Boltzmann equation in PET-MAD, on a structure that the potential relaxed and DFT didn't, with N's mass set to 1 run on wurtzite indium(III) nitride (P6₃mc), temperature: 300, mass of: N, mass: 1.0 (remark: without scattering by electrons) finished: b-axis lattice thermal conductivity κ_lat at 300 K with mass substitution on one element (machine-learned interatomic potential, phonon BTE) = 122.06 W/m-K, c-axis lattice thermal conductivity κ_l at T = 300 K from Boltzmann transport with a machine-learning force field (MLFF) and a modified mass for one atomic species = 149.67 W/m-K